a Si vacancy with added 2 H near the interface of SiO2 on Si0.75Ge0.25(001) strained to Si, 3.5 Å into the Si0.75Ge0.25 from interface 1 by HISS (remark: one site in one model; a nearby site is lower; a lower state of another sort isn't counted; includes a wider rearrangement of the stack; not checked against measurements) → ΔE_rxn for passivation at EF = (EC + EV)/2 of Si0.75Ge0.25 (molecular H2 reservoir, negative = exothermic) -1.90 eV
an O vacancy with added H near the interface of SiO2 on the polar faces of 4H-SiC, 0.7 Å into the amorphous SiO2 from interface 2, the C face, (000-1), of 4H-SiC against SiO2 by DFT (r2SCAN) (remark: one site in one model; not checked against measurements) → ΔE_pass (molecular H2 reference, EF at 4H-SiC midgap, negative if exothermic) -0.11 eV